DFT results

formula & symmetry & system & method & remark & result \\
\hline
Ta3In2Se6 & C2 & neutral In-on-Ta antisite (site 2 of 2), 33-atom cell & DFT-PBEsol & - & avg. 1NN radial relaxation around the defect (+ outward, − inward) 0.113 angstrom; maximum host-atom displacement 0.172 angstrom \\
PbAl$_2$ZrO$_6$(10$\bar{1}$0) surface & P$\bar{3}$m1 & 9.0 Å film & HSEsol & - & E$_{vac}$ − E$_{CBM}$ 2.32 eV \\
V$_2$AlC MAX phase & - & Se$_{\mathrm{C}}$, 1 in 8 & DFT-PBEsol & - & N(E) within ~0.4 eV of E$_F$ 0.626 states/eV per atom \\
YBiV$_2$O$_8$(100) surface & I$\bar{4}$m2 & 10.8 Å film & DFT (LDA) & doubtful: it includes the strain energy of another functional's geometry & E$_{surf}$ 0.58 J m-2 \\
YSc$_2$RhAl$_3$Si$_2$ & Amm2 & Y$_{\mathrm{Al}}^{0}$ (site 2 of 2), 36-atom cell & DFT-HSE06 & - & N(E) within ~0.4 eV of E$_F$ 0.294 states/eV per atom \\
Hg$_2$B$_{23}$P$_{10}$As$_{10}$Sb$_5$ & P1 & close pair & DFT-r2SCAN & - & calculated energy gap between occupied and unoccupied states 0.133 eV \\
B2 TiRu(110) surface & - & 10.8 Å film & DFT-PBEsol & - & work function Φ 4.59 eV \\
IrRh2Ni2Al5 & P4/mmm & (110) surface, 8.3 Å film & DFT-PBEsol & - & N(E) within ~0.2 eV of E$_F$ 0.454 states/eV per atom \\